First-principles data

Calculations on a Fe(i) center in quartz (silica) (P3_221) (charge +1, spin 3/2, about C2 symmetry, nucleus: Si with 4 O at 1.60 to 1.65 Å, 3.25 Å from the atom with the most spin, mean of 2 alike) with r2SCAN on HSE06 geometries yield a spin-up minus spin-down electron count in the atom's Voronoi cell of 0.001 electrons.